Crystal, Symmetry, Method, Compression modulus [GPa]
aluminum sulfide (AlS2), "P-1, no. 2", HSE06+D3, 18